Computed values

Compound & Symmetry & Method & Result & measured \\
\hline
AuTaO$_4$ & P$\bar{1}$, No. 2 & r2SCAN+U & crystal density 9.33 g/cm³; ΔE vs. competing phases 101 meV/atom & - \\
Y2Ni2In & P4/mbm & r2SCAN & crystal density 6.85 g/cm³; ΔE vs. competing phases 34 meV/atom; cohesive energy 4.49 eV atom⁻¹; electronic density of states at the Fermi level N(E$_F$) 0.62 per eV per atom & - \\
La2PtSi2 & C2/m & r2SCAN & crystal density 7.40 g/cm³; ΔE vs. competing phases 16 meV/atom; cohesive energy 5.64 eV atom⁻¹; electronic density of states at the Fermi level N(E$_F$) 0.44 per eV per atom & - \\
La$_2$SbN & P4/nmm, No. 129 & r2SCAN+rVV10 & crystal density 6.40 g/cm³; ΔE vs. competing phases -39 meV/atom; cohesive energy 5.62 eV atom⁻¹ & - \\
Ga4SnSb2Se & I-4 & r2SCAN & crystal density 5.35 g/cm³; ΔE vs. competing phases 56 meV/atom; cohesive energy 3.01 eV atom⁻¹ & - \\
Cd3CoFe8O16 & P-4m2 & r2SCAN+U & crystal density 5.60 g/cm³; ΔE vs. competing phases 20 meV/atom & - \\
ScPdZn & Cmcm & r2SCAN & crystal density 7.03 g/cm³; ΔE vs. competing phases -41 meV/atom; cohesive energy 3.93 eV atom⁻¹; electronic density of states at the Fermi level N(E$_F$) 0.53 per eV per atom & - \\
GeAs$_2$O$_5$ & Pnma, No. 62 & r2SCAN+rVV10 & crystal density 5.03 g/cm³; ΔE vs. competing phases 253 meV/atom; cohesive energy 4.33 eV atom⁻¹ & - \\
Sb$_3$SiSe$_6$ & R3, No. 146 & rev-vdW-DF2 & crystal density 5.04 g/cm³; ΔE vs. competing phases 165 meV/atom; electronic density of states at the Fermi level N(E$_F$) 0.29 per eV per atom & - \\
Sc$_4$Bi$_3$Te & Cmmm, No. 65 & r2SCAN+rVV10 & crystal density 7.35 g/cm³; ΔE vs. competing phases 9 meV/atom; cohesive energy 4.34 eV atom⁻¹; electronic density of states at the Fermi level N(E$_F$) 0.33 per eV per atom & - \\
HfOs2 & I41/amd & r2SCAN+rVV10 & crystal density 19.44 g/cm³; ΔE vs. competing phases 352 meV/atom; cohesive energy 8.12 eV atom⁻¹; electronic density of states at the Fermi level N(E$_F$) 0.95 per eV per atom & - \\
Er4CdS2 & Cmcm & r2SCAN & crystal density 8.41 g/cm³; ΔE vs. competing phases 0 meV/atom; electronic density of states at the Fermi level N(E$_F$) 0.61 per eV per atom & - \\
Ba$_2$ZnO$_3$ & C2/c, No. 15 & r2SCAN & crystal density 6.17 g/cm³; ΔE vs. competing phases -28 meV/atom; cohesive energy 4.80 eV atom⁻¹ & - \\
Mn$_3$ZnN antiperovskite & - & r2SCAN & crystal density 6.62 g/cm³; ΔE vs. competing phases -32 meV/atom; cohesive energy 3.56 eV atom⁻¹; electronic density of states at the Fermi level N(E$_F$) 0.37 per eV per atom & - \\
dicopper sulfate & Fddd, No. 70 & r2SCAN+rVV10 & crystal density 4.36 g/cm³; ΔE vs. competing phases 86 meV/atom; cohesive energy 4.25 eV atom⁻¹ & density 3.605 g/cm³ \\
Gd$_2$W$_4$O$_{15}$ & P$\bar{1}$, No. 2 & r2SCAN+U+rVV10 & crystal density 7.12 g/cm³; ΔE vs. competing phases 78 meV/atom & - \\